Calculated properties

Co_6 on bare Si(100)-p(2×2) with tilted (buckled) dimers, lowest form found, unreacted with the surface; r2SCAN+rVV10 (remark: this method missed its lab check; an atom lies within the surface; a larger cell may hold a lower, longer shape; rests on an intact structure that is metastable against reacting with the surface; its magnetic state differs between methods); splitting energy into 4-atom + 2-atom adsorbed clusters 1.09 eV
NTi (space group Fm-3m), vacancy-mediated migration of antimony, on Ti's site, paired with a vacancy of Ti; PBEsol on r2SCAN geometries (remark: not checked against measurements); Eb(solute–vacancy), with Eb > 0 for attraction 0.41 eV
Ir(C2H4)2(O2C5H7) adsorbed on CH3-precovered Ir(211) at 6.6 CH3 nm⁻², 1.82 nm² cell, acac: acetylacetonate; RPBE//rev-vdW-DF2 (remark: the same calculation in rev-vdW-DF2 missed its lab check on clean surfaces); ΔE_ads (negative for stable adsorption) 0.41 eV
a-In–Ga–Zn–O with cation ratio In:Ga:Zn = 4:1:1, In atom (neighbours O at 2.12, 2.15, 2.17, 2.26 and 2.30 Å; nearest metal Ga at 3.23 Å; 1.9 Å from the defect) at an O vacancy with one H 2.0 Å away (charge 0; as H on metal; the missing O was bonded to 3 In and 1 Zn; the metals nearest to the vacant site are In at 1.9 Å, Ga at 1.9 Å, In at 2.5 Å, In at 3.0 Å and Zn at 3.0 Å); r²SCAN (remark: a learned potential made the glass; the structure isn't a minimum in HSE06; it may ionize in a larger cell; this form is never the stable one in HSE06); s-orbital spin population in the atom's PAW sphere 0.041 electrons; p-electron spin moment of the atom within its PAW sphere 0.040 electrons; net spin of d character in the atom's projector augmented-wave sphere 0.011 electrons
theta-Al2O3, migration of the gallium interstitial, path: the lowest for long-range travel along one line, charge +3; r²SCAN (remark: a rival form or path lies close; not checked against measurements); energy barrier to migration with the cell volume changed hydrostatically by -1.5% 0.664 eV; energy barrier to migration with the cell volume changed hydrostatically by +1.5% 0.689 eV; Em at +2% biaxial (001) in-plane strain 0.622 eV; migration energy at -1% strain under uniaxial stress along [100] 0.665 eV; migration energy at +1% strain under uniaxial stress along [100] 0.697 eV
amorphous In-Ga-Zn oxide (In:Ga:Zn = 2:2:1), O atom (neighbours Ga at 1.85 Å (which has 4 O), Ga at 1.87 Å (4 O), In at 2.05 Å (5 O)), defect-free, quenched sample 8, 1 eV broadening, energy scale calibrated to ZnO's measured peak; r2SCAN with half a core hole (remark: not checked against measurements; a learned potential made the glass); absolute height of the 1st of 3 peaks in the oxygen K-edge absorption spectrum 0.74 Mb; O K-edge XAS intensity at the top of peak 2 of 3 (as a cross section) 1.34 Mb; O K-edge NEXAFS cross section at the 3rd of 3 maxima 0.53 Mb
pristine Mo(110), band of the bend of CH bonded to two C and Co (the 2nd highest in wavenumber of 6 such; one mode per cell) at the reacting site after the step CoCp(CO)2 → Co(C5H5)(CO)* + CO*, 1.1 nm² cell; rev-vdW-DF2 (remark: such values missed their lab check in r2SCAN+rVV10; the product may have lower forms); harm. freq. 1229 cm-1
amorphous HfO2 surface with F at an areal density of 6.7 atoms/nm², C atom (bonded to 2 O and C) of intact adsorbed acetic acid, coverage 0.84 per nm²; r2SCAN ΔSCF on r2SCAN+rVV10 geometries (remark: its lab check passed, but had no case like this; one small patch, and a learned potential made the glass; the surface is metastable, as it has a lower form; at best metastable, as a reacted form is lower; a bond of the surface opens; less sure, as electrons probably drifted into a level that the hole pulls down); BE(C 1s) relative to E_vac of the surface prior to adsorption (single-line experimental calibration) 295.25 eV
gaseous VO(OEt)3, name: triethoxooxovanadium; ωB97M-V//ωB97X-D3(BJ) (remark: not checked against measurements); vertical ionization potential 9.83 eV; ionization energy (adiabatic) 9.21 eV; electron affinity at the fixed neutral geometry 0.54 eV; adiabatic electron affinity EA_ad 1.64 eV; VDE (anion) 2.67 eV
α-cristobalite SiO2(101) surface with 4.9 single silanol groups per nm², band of the O-H stretch of hydrogen-bonded OH bonded to Si (one mode per cell) at the reacting site before the step O-HfCl3* + tBuOH → O-HfCl2(OtBu)* + HCl (earlier: HfCl4 binds at O-H and loses Cl as HCl), 1.6 nm² cell; PBEsol (remark: such values missed their lab check in r2SCAN+rVV10); harm. freq. 3441 cm-1
scandium-doped tetragonal ZrO2 (space group P42/nmc) with Sc on 12.5% of its cation sites and compensating vacancies on 3.12% of its O sites, clamped to the polar phase's (111) plane at 0% biaxial strain, in its own lowest orientation, one quasi-random Zr28Sc4O62 cell; LDA (remark: not checked against measurements); minimum pseudocubic lattice parameter 5.027 Å; intermediate pseudocubic lattice parameter 5.029 Å; largest pseudocubic lattice parameter 5.088 Å
SiTi (space group Pnma), point defect Pt_Si; RPBE on r2SCAN geometries (remark: not checked against measurements); heat of solution of platinum (references: bulk Pt and bulk Si) 0.34 eV
amorphous InGaO_x (In/Ga = 1/5), O atom (bonded to 1 In and 2 Ga; 3.04 Å from the defect) at interstitial H (charge -1; as a hydroxyl; nearest metals Ga at 2.4 Å, Ga at 2.7 Å, In at 2.7 Å, Ga at 2.8 Å and In at 3.2 Å); r²SCAN (remark: such values missed their lab check; a learned potential made the glass; it may ionize in a larger cell; metals trap two of the electrons, and in HSE06 such forms are almost never as stable as charge +1; the sign means little, as η is near 1); C_Q (e²qQ/h) of ¹⁷O -4.39 MHz; asymmetry ηQ of the quadrupole coupling tensor 0.99
a-In–Ga–Zn–O with cation ratio In:Ga:Zn = 2:1:2, O atom (bonded to 4 In; 3.75 Å from the defect) at an O vacancy (charge +2; the missing O was bonded to 1 In, 1 Ga and 1 Zn; nearest metals Zn at 2.7 Å, Zn at 2.7 Å, Ga at 2.8 Å, In at 3.1 Å and Ga at 3.6 Å); LAK on r2SCAN geometries (remark: such values missed their lab check; a learned potential made the glass; includes a lasting rearrangement of the glass); C_Q (e²qQ/h) of ¹⁷O -3.18 MHz
one V atom on a free-standing GaSe monolayer missing one Se atom from its upper face; RPBE on r2SCAN+rVV10 geometries (remark: not checked against measurements; a trap on the path costs more to leave; from below, a trap on the path costs more to leave; assumes that the spin changes freely; leaving the opening costs more); permeation barrier through the sheet from the upper side, relative to the adsorption site where the atom lands 1.16 eV; activation energy for passing through the sheet from below, starting from the landing site 0.35 eV
reaction MoBr4(g) + 3/2 Si2H6(g) → MoSi2(s) + SiBr4(g) + 9/2 H2(g); ωB97M-V with measured sublimation enthalpies and rev-vdW-DF2's formation energy of the solid (remark: this method missed its lab check); 298 K reaction enthalpy -5.28 eV